First-principles data

Within PBEsol, the [1-10]-axis Σ11 (332) symmetric tilt CSL boundary with oxygen solute atoms in body-centred cubic molybdenum (areal solute density 1.07 atoms/nm²) (remark: the same calculation in r2SCAN missed its lab check) is found to have a min. E_seg, E(most stable segregation site) − E(most stable site in bulk Mo) of -2.56 eV.